The reaction N-H* + MoCl5 → N-MoCl4* + HCl on aminated monoclinic HfO2(001), with 3.8 bridging NH2 and 3.8 bridging OH per nm² (1.06 nm² cell) was studied in optB88-vdW//r2SCAN+rVV10 (remark: not checked against measurements; other bonds change too; the slab has a lower form), where its reaction energy to the adsorbed products, relative to the separated reactants equals -2.16 eV, its overall reaction energy, separated reactants to separated products equals -1.58 eV and its by-product desorption energy equals 0.58 eV.